First-principles data

Formula  Symmetry  Functional  G [GPa]  E-modulus [GPa]
Mg2Si2As3P  C2  r2SCAN meta-GGA  34  87
Ti3GaC  Cmcm  r2SCAN meta-GGA  115  278